Calculated properties

m-HfO2(010) between two Mo(110) contacts (5.6 extra O/nm²), Hf atom (bonded to 6 O at 2.03 to 2.29 Å; 2.2 Å from the defect's centre; 3.2 Å into the monoclinic HfO2(010) from the electrode's outer plane) at an O vacancy (4.3 Å into the monoclinic HfO2(010) from the electrode's outer plane) in a stack | PBEsol ΔSCF on r²SCAN geometries (remark: atoms' shifts narrowly missed their lab check; one small model of the interface; a lower structure may be missing; without the defect, a final state screened by an electron from the metal, up to 1 eV under the poorly screened one; the frozen core made Hf's shifts 21% too large in test molecules) | Hf 4f core-level shift (CLS) referenced to the same atom in the defect-free cell: -0.45 eV | contribution of initial-state effects to the hafnium 4f XPS shift compared with the same atom without the defect: -0.31 eV | final-state (screening) contribution to the Hf 4f binding energy shift relative to the same atom in the defect-free structure: -0.14 eV
amorphous indium gallium oxide with an atomic In:Ga ratio of 1:5, O atom (neighbours Ga at 1.85 Å (which has 4 O), Ga at 1.96 Å (4 O), Ga at 1.97 Å (4 O); 1.74 Å from the defect) at an O vacancy with one H 3.0 Å away (charge 0; as H on metal; the missing O was bonded to 3 Ga; the metals nearest to the vacant site are Ga at 1.6 Å, Ga at 1.8 Å, Ga at 2.2 Å, Ga at 3.5 Å and Ga at 3.5 Å) | HSE06 on r²SCAN geometries (remark: not checked against measurements; a learned potential made the glass; this form is never the stable one in HSE06) | A_iso(¹⁷O): -105 MHz | ¹⁷O HFC tensor principal value of least magnitude: -94.0 MHz | intermediate-magnitude principal component of the oxygen-17 hyperfine interaction: -94.0 MHz | principal ¹⁷O hyperfine coupling constant of largest magnitude: -128 MHz
baddeleyite-type HfO2, Ir-on-Hf substitution, charge -2, spin 1/2, about C1 symmetry, nucleus: Ir with 4 O at 1.93 to 2.08 Å and 1 Hf at 2.85 Å, part of the defect and with the most spin | hybrid DFT (HSE06) (remark: transition-metal guests' couplings missed their lab check; this charge is never the stable one; the orbital term is left out, and may be large; the isotropic part lacks core polarization; in a test radical the isotropic part was over 25% off the all-electron value) | anisotropic ¹⁹³Ir hyperfine constant b (A∥ = a + 2b): -22.6 MHz
loss of H⁺ and H2O from [Ru(C2HO4)(H2O)5]⁺ to give [Ru(C2O4)(H2O)4] in water, ligand, in any protonation state: oxalate | DLPNO-CCSD(T)/CBS//B3LYP-D4 plus ωB97M-V/SMD solvation with no outer waters and a literature proton hydration energy (remark: the same calculation in ωB97M-V/SMD missed its lab check; the method's mean absolute error on like measurements is 4.4 log units) | dissociation constant (pKa, 25 °C): -1.6
H_i near the Al2O3/Al0.25Ga0.75N(0001) interface, 4.6 Å into amorphous Al2O3 from interface 2 (N face, (000-1), of Al0.25Ga0.75N against Al2O3), bonded to 1 O at charge +1 and to 2 Al at charge -1, EF at the Al0.25Ga0.75N VBM, vs. H2 molecules | HISS (remark: one site in one model; its depth differs with its charge; not checked against measurements) | formation energy for a defect charge of +1: -2.95 eV
AlN (P6_3mc), Ti_Al at the perfect basal screw dislocation, Burgers vector 1/3⟨11-20⟩, line along ⟨11-20⟩, core structure: shuffle set, in the middle of a six-membered ring, one defect per 12.4 Å of line | DFT (r2SCAN) (remark: this method missed its lab check in Si) | binding energy to the dislocation in charge state +1 (positive = attractive): 0.70 eV | binding energy to the dislocation in charge state 0 (positive = attractive): 1.40 eV | binding energy to the dislocation in charge state -1 (positive = attractive): 1.97 eV
cubic Y2O3, Hf-on-Y substitution paired with a Hf-on-Y substitution, charge -1, spin 1/2, on the Y site with 6 O at a mean 2.28 Å and the Y site with 6 O at a mean 2.28 Å, about C1 symmetry, nucleus: Hf with 5 O at 2.07 to 2.26 Å, part of the defect, 3.88 Å from the atom with the most spin | hybrid DFT (HSE06) | spin density integrated over the atom's Voronoi cell: 0.003 electrons | d-projected spin magnetization within the atom's PAW sphere: 0.002 electrons
bixbyite In2O3 (Ia-3), Ga-on-In substitution paired with a N-on-O substitution, charge +1, on the In site with 6 O at 2.13 to 2.23 Å, atom: Ga with 1 N at 1.92 Å and 5 O at 1.96 to 2.36 Å, part of the defect | HSE06 ΔSCF on r²SCAN geometries (remark: such values missed their lab check, which had only other elements) | ΔEB(Ga 2p) relative to Ga_In (q = 0): 0.30 eV
GaAs, Mg-on-Ga substitution paired with a missing As atom, charge +2, atom: As with 3 Ga at 2.42 to 2.45 Å and 1 Mg at 2.49 Å, 2.5 Å from the defect | PBEsol ΔSCF on r²SCAN geometries (remark: such values missed their lab check; one k-point can split like atoms by about 0.3 eV) | binding-energy shift of the As 3d photoemission peak from its position in the defect-free material: 0.03 eV
gaseous Bi(OH)2, name: dihydroxobismuth | binary-encounter-Bethe (BEB) theory on G0W0 levels//ωB97X-D3(BJ) (remark: not checked against measurements) | total electron ionization cross section at 50 eV: 8.42 Å² | total electron ionization cross section at 70 eV: 8.86 Å² | total electron ionization cross section at 100 eV: 8.63 Å² | total electron ionization cross section at 200 eV: 6.91 Å² | total electron ionization cross section at 500 eV: 4.10 Å² | total electron ionization cross section at 1000 eV: 2.49 Å²
fluorinated α-phase Al2O3(0001) with 10.2 F per square nanometre, reaction Al* + F* + SiCl4(g) → AlCl* + SiFCl3(g) at a top Al atom (originally bonded to 3 F and 3 O), reconstructed surface, 1.37 nm² cell | ωB97M-V//r²SCAN+rVV10 (remark: not checked against measurements; the surface has many rebuilt forms, and lower ones may exist) | ligand-uptake reaction energy: -0.52 eV
clean (-111)-oriented monoclinic ZrO2 surface, O atom (bonded to H and O; donating an H bond to O) of intact adsorbed H2O2, adsorption density 0.75 nm⁻² | r²SCAN ΔSCF on r²SCAN+rVV10 geometries (remark: its lab check passed, but had no case like this; at best metastable, as a reacted form is lower; less sure, as electrons probably drifted into a level that the hole pulls down) | O 1s binding energy (referenced to the vacuum level of the adsorbate-free surface, calibrated to one measured line): 538.13 eV | O 1s CLS relative to the substrate component: 2.98 eV | final-state relaxation term in BE(O 1s) − BE(substrate O 1s): 1.34 eV
BH3 adsorbed on the Mo(321) surface precovered with 7.2 × 10^14 Cl atoms/cm², supercell area of 1.11 nm² | rev-vdW-DF2 (remark: this method missed its lab check on clean surfaces; the layer rearranges into a higher form than its reference, and a lower one may exist) | adsorption energy E_ads (negative = bound): -2.35 eV | change in adsorption energy relative to the clean surface (positive = weaker binding): 0.53 eV
gas-phase ligand-exchange reaction SiF4 + BCl3 → SiClF3 + BCl2F | ωB97X-D3(BJ) | 298 K reaction entropy at 1 bar: 21.4 J/(mol K) | ZPE correction to ΔH_rxn: 0.5 kJ/mol
gaseous AsH(NEtMe)2, name: bis(ethylmethylamino)arsine | ωB97X-D3(BJ) | E_ZPE: 6.308 eV
Ge dangling bond (backed by two Si and one Ge) with added OH near the interface of SiO2 on relaxed Si0.5Ge0.5(001), at a depth of 0.5 Å in the Si0.5Ge0.5 from interface 2 | TASK (remark: one site in one model; one charge is only metastable; a lower structure may be missing; the passivant doesn't stay bonded at the defect; the defect moves or rebonds away from this site; its rebonding leaves an atom further out short of a bond; the same calculation in HSE06 missed its lab check) | (0/-2) charge transition level above the VBM of Si0.5Ge0.5: 1.13 eV